## O vacancy near the interface of SiO2 on Si-strained Si0.5Ge0.5(001), distance to interface 1 = 2.7 Å, in a-SiO2, Si coordination number 2
DFT (r2SCAN) results
remark: one site in one model; shallow levels aren't counted
thermodynamically stable charge state for all Fermi levels in the Si0.5Ge0.5 gap: 0.00 e

## near-interfacial V_O in Si0.5Ge0.5(001)/SiO2/HfO2 (Si0.5Ge0.5 pseudomorphic to Si), 0.1 Å into the amorphous SiO2 from interface 1, the upper (001) face of Si0.5Ge0.5 against SiO2, at a site bonded to 2 Si
hybrid DFT (HSE06) results
remark: one site in one model; shallow levels aren't counted
thermodynamically stable charge state for all Fermi levels in the Si0.5Ge0.5 gap: 0.00 e